| Compound | Space group | System | Method | Remark | Result |
|---|---|---|---|---|---|
| pristine tetragonal SrTiO3(001) with SrO termination | - | etch step CCl4(g) → CCl3 (on 1 Sr) + Cl (on 2 Sr), where the CCl3 is held only through its Cl, with no bond from its C to the surface (CCl4 breaking its C-Cl bond), surface area of 1.21 nm² per cell | r2SCAN+rVV10 | - | zero-point energy correction to the pre-reaction adsorption energy 0.01 eV |
| InN | - | Si on the In site, charge state +1 | DFT (PBEsol) | - | dNN(Si–N) 1.81 angstrom; Si–N distance (2nd to 4th nearest N atoms) 1.82 angstrom |
| HfO2/SiO2 gate stack on Si(110) | - | O atom (bonded to 3 Hf at 1.97 to 2.66 Å; 2.8 Å from the defect's centre; 2.5 Å into the amorphous HfO2 from the SiO2/HfO2 interface nearest the channel's upper face) at an O vacancy (charge 0; 2.9 Å into the amorphous HfO2 from the SiO2/HfO2 interface nearest the channel's upper face) in a stack | PBEsol ΔSCF on HSE06 geometries | atoms' shifts narrowly missed their lab check; one small model of the interface | final-state term of ΔEB(O 1s) relative to the same atom in the defect-free model -0.14 eV |
| GaP | - | Os on the Ga site, spin state with total moment 0 μB for defect charge +1 and 1 μB for defect charge 0 | HSE06 + one-dimensional multiphonon theory | other routes probably dominate; such values missed their lab check badly, and real capture can be far faster | hole trapping cross-section at 300 K, direct multiphonon mechanism, trap charge 0 before capture 5.9e-24 cm²; hole trapping cross-section at 450 K, direct multiphonon mechanism, trap charge 0 before capture 4.2e-22 cm²; hole trapping coefficient at 300 K via direct multiphonon emission, trap charge state 0 prior to capture 8.4e-17 cm³/s; local Arrhenius activation energy of the cross-section for capturing a hole at charge 0, near 300 K 0.26 eV |
| RuSi | Pm-3m | Cr diffusion via vacancies, Ru sublattice, paired with V_Ru, rich limits at the elemental references or the onset of spontaneous vacancy formation, other compounds not considered | r2SCAN meta-GGA | this method missed its lab check; may not be converged with the cell's size; an upper bound; sensitive to the numerical settings; diffusion in real samples may be far faster | Q with thermal equilibrium vacancies (Ru-rich limit) 4.84 eV; Q with thermal equilibrium vacancies (Si-rich limit) 4.57 eV |
| vapor-phase conversion of IrCl3 into IrHCl3I via HI oxidative addition | - | - | r2SCAN-D4//ωB97X-D3(BJ) | the same calculation in ωB97M-V missed its lab check on activation energies; strong spin-orbit coupling is left out | TS enthalpy relative to isolated reactants (triplet surface, T = 298 K) -50.9 kJ mol⁻¹ |
| NbOI2-type monolayer of NbOClBr (Cl above, Br below) | - | fixed-cell uniform switching path, s the path length in the coordinates of every atom | r2SCAN+rVV10 | not checked against measurements | energy change from the starting configuration at s = 0.04 Å 2.2 meV per 8-atom cell; energy change from the starting configuration at s = 0.09 Å 11.3 meV per 8-atom cell; energy change from the starting configuration at s = 0.14 Å 18.2 meV per 8-atom cell; energy change from the starting configuration at s = 0.19 Å 12.5 meV per 8-atom cell; energy change from the starting configuration at s = 0.25 Å 7.7 meV per 8-atom cell |
| non-crystalline In-Ga oxide of metal composition In:Ga = 1:2 | - | O atom (bonded to 3 Ga; 3.15 Å from the defect) at an O vacancy holding two H (charge +2; as one H on metal and a hydroxyl; the missing O was bonded to 3 Ga; nearest metals Ga at 2.0 Å, Ga at 2.1 Å, Ga at 2.3 Å, Ga at 2.8 Å and Ga at 3.1 Å) | r2SCAN meta-GGA | not checked against measurements; a learned potential made the glass; without the cell's charged background, about 0.2 eV higher per unit of positive charge; with the core hole its sign may differ | O 1s BE shift (initial state only) vs. mean O BE of the defect-free film 0.10 eV; initial-state O 1s core-level binding energy shift relative to the same atom in the defect-free structure 0.36 eV |
| AlN | - | Ga on the Al site complexed with Ti on the Al site, charge 0, spin 1/2, about C1 symmetry, nucleus: Al with 4 N at 1.87 to 1.89 Å, 3.19 Å from the atom with the most spin | r2SCAN on HSE06 geometries | the isotropic part lacks core polarization | isotropic component of the aluminum-27 hyperfine interaction 10.5 MHz; axial part b of the aluminum-27 hyperfine interaction (A∥ = A_iso + 2b) 0.85 MHz |
| initially bare Al(111), then modified (added F: 3.6 per nm²) | - | recoil ejection of AlF from the surface, kick along the outward normal to the group AlF as a whole, which has 3 Al-Al and 2 Al-F bonds to the surface and whose Al lies 1.57 Å below the highest atom, 0.83 nm² cell at 0 K | r2SCAN+rVV10 on r2SCAN geometries | the same calculation in r2SCAN missed its lab check on differences between elements' cohesive energies | unrelaxed binding energy of AlF (cost of removal as a neutral unit, all atoms fixed) 3.97 eV |
| H-covered Si(110) with one adatom bound to each topmost Si | - | etch step (*Si)(*SiH)2Si• + COF2(g) → (*Si)(*SiH)2SiF + COF(g) (the dangling bond taking F from COF2), simulation cell of 1.25 nm² | transition-state theory on HSE06-D3(BJ)//r2SCAN+rVV10 | this method missed its lab check on barriers; semilocal DFT tends to lower or remove radicals' barriers | log10 of the rate of passage through the TS in s⁻¹ per free site from the gas-phase reactant at 1 Torr and 25 °C -18.0; log10 of the rate of passage through the TS in s⁻¹ per free site from the gas-phase reactant at 1 Torr and 250 °C -9.1; log10 of the rate of passage through the TS in s⁻¹ per free site from the gas-phase reactant at 1 Torr and 600 °C -4.1; log10 k (k in s⁻¹, reaction from the adsorbed state, 25 °C) -10.2; log10 k (k in s⁻¹, reaction from the adsorbed state, 250 °C) -0.4 |
| cubic Y2O3 | - | Ca on the Y site complexed with F on the O site, +1 charge state, spin-1/2, at the Y site with 6 O neighbors at an average distance of 2.28 Å, near-C1 symmetry | HSE06 hybrid DFT | - | spin population summed over all Ca atoms 0.00 electrons; spin population summed over all F atoms 0.00 electrons; spin population summed over all O atoms 1.03 electrons; spin population summed over all Y atoms -0.02 electrons |
| shorted capacitor of polar (Pca21) Hf0.5Zr0.5O2 (001) on Ti-ended TiN(111) and under Ta(110) | - | 8 cation planes thick, ordered alloy, rock-salt TiN and bcc Ta strained to fit the film, abrupt single-domain model, polarization counted from cubic fluorite, at the top electrode | LDA on r2SCAN+rVV10 geometries | the same calculation in r2SCAN+rVV10 missed its lab check; includes any change in the interface's bonding | ΔφBn on switching P from pointing toward the electrode to pointing away from it -0.57 eV |
| Al7BN8 | Cm | W on the B site, atomically ordered alloy | DD-RSH-CAM | - | highest stable charge state 3 e |
| SiO2 on Si(001) under 1.5% biaxial tensile strain | - | Si vacancy (charge 0; 7.6 Å into the Si from the interface; nearest its centre are Si at 2.0 Å, Si at 2.1 Å and Si at 2.1 Å) in a stack | PBEsol on HSE06 geometries | atoms' shifts narrowly missed their lab check; one small model of the interface | change in Si 2p binding energy on introducing the defect (initial-state model, 2-atom average at 3.6 Å from the defect centre) 0.20 eV; change in Si 2p binding energy on introducing the defect (initial-state model, 4-atom average at 3.8 Å from the defect centre) -0.10 eV; defect-induced Si 2p core-level binding energy shift (initial-state approximation, mean of 2 atoms at 3.9 Å from the defect centre, lower-valued of 2 groups there) -0.16 eV; defect-induced chemical shift of the silicon 2p binding energy (initial state, one atom, higher-valued of 2 environments at 3.9 Å from the defect centre) -0.04 eV; defect-induced Si 2p BE shift in the initial-state approximation (one atom, 4.0 Å from the defect center) -0.07 eV; defect-induced Si 2p BE shift in the initial-state approximation (one atom, 4.3 Å from the defect center) -0.04 eV |
| cyclo[CH(SiH3)CHCHCHCH] adsorbed on Ni/Si-terminated NiSi(010) (axes b < a < c) | - | - | RPBE//rev-vdW-DF2 | the same calculation in rev-vdW-DF2 missed its lab check | energy of adsorption (negative = exothermic) -1.03 eV; formation energy (gas-phase references: SiH4, CH4, H2) 5.64 eV |
| Ru(EtCp)2 adsorbed on hydroxylated monoclinic HfO2(-111), with 2.3 terminal OH, 2.3 bridging OH and 2.3 H2O per nm² | - | intact molecule, surface coverage 0.76 nm^-2 | HSE06-D3//r2SCAN+rVV10 | not checked against measurements | adsorption energy, defined as E(adsorbate/surface) − E(surface) − E(free adsorbate) -1.02 eV |
| adsorbate-free Cu (111) facet | - | C atom (bonded to H and 2 C; one of 3 alike) of intact adsorbed pyridine, adsorbate coverage of 1.14 per nm² | RPBE ΔSCF on r2SCAN+rVV10 geometries | not checked against measurements; a charge-transfer final state, so the main line may lie higher | core-level C 1s binding-energy shift (relative to C bonded to H and 2 C in gaseous pyridine, a mean over 3 such atoms, after adding the adsorbate-free surface's work function) -1.14 eV |
| the gas-phase dissociation VH(vinyl)3 → V(vinyl)3 + H | - | - | ωB97M-V//ωB97X-D3(BJ) | not checked against measurements | ΔE_diss(0 K) 1.85 eV |
| Al(CH3CH(CH2)CH3)3* + CuI* → Al(CH3CH(CH2)CH3)3I* + Cu* on η2-CuAl(001) (axis convention b < c < a), Al/Cu termination | - | - | harmonic transition-state theory on optB88-vdW//rev-vdW-DF2 | the same calculation in rev-vdW-DF2 missed its lab check on barriers; only an estimate, as no saddle converged | log10 of the reverse rate coefficient in s⁻¹ per surface site at 300 °C, for unit coverages of the reacting species 11.7 |
| the reaction HfCp2* + H* → Hf(Cp)* + CpH* on Si-terminated HfSi(210) (axes b < c < a) | - | - | rev-vdW-DF2 | this method missed its lab check; the saddle is only one stage's, and another may be higher; a lower path, on which other bonds change too, may exist; DFT didn't follow the whole path | activation energy relative to the separately adsorbed reactants 1.47 eV |
| (0001)-oriented wurtzite Al0.67Sc0.33N between shorted (001)-oriented palladium electrodes | - | fcc palladium constrained to the film's in-plane cell, ordered alloy 8 cationic layers thick with minority cations along zigzag chains, one domain, sharp interfaces, polarization directed away from the electrode next to the first layer | r2SCAN+rVV10 | not checked against measurements; the electrode is strained by up to 6.7%; an electrode reconstructed | Bader charge averaged over the cations in cation plane 1 2.21 e; Bader charge averaged over the cations in cation plane 2 2.23 e; Bader charge averaged over the cations in cation plane 3 2.23 e; Bader charge averaged over the cations in cation plane 4 2.23 e; Bader charge averaged over the cations in cation plane 5 2.23 e; Bader charge averaged over the cations in cation plane 6 2.22 e |
| amorphous 2:1:3 indium-gallium-zinc oxide | - | O atom (neighbours Zn at 2.10 Å (which has 5 O), In at 2.20 Å (5 O), In at 2.27 Å (5 O), In at 2.33 Å (6 O); 2.66 Å from the defect) at an O vacancy (charge +2; the missing O was bonded to 2 In and 2 Zn; nearest metals Zn at 2.5 Å, Zn at 2.5 Å, In at 2.5 Å, In at 3.0 Å and Zn at 3.1 Å), broadening = 1 eV, energy calibrated to expt. ZnO peak | r2SCAN with a full core hole | such values missed their lab check; a learned potential made the glass | X-ray absorption onset E_onset at the O K edge (0.25 Mb criterion) 531.23 eV; center of gravity of the O K-edge absorption from 528 to 548 eV 537.88 eV; photon energy of the 1st of 3 absorption maxima at the oxygen K edge 533.0 eV; energy position of oxygen K-edge XANES peak 2 of 3 538.3 eV; position of the 3rd of 3 oxygen K-edge X-ray absorption peaks 546.8 eV |
| Au/Hf(0001) (single adatom, B step, triangular microfacet) | - | - | r2SCAN+rVV10 | this method missed its lab check on barriers; the program warned about an electronic state; the slab's magnetism may be an artefact | Eex for descent of the step (from the upper edge) 0.660 eV; additional step-edge barrier for exchange descent, taken as descent saddle energy minus terrace saddle energy 0.478 eV |